Simulation summary

Mg2Hg4Se5S (Cm) by GGA-PBEsol (remark: doubtful: the gap is so narrow that the bands may be inverted) -> electron effective mass 0.04 m_e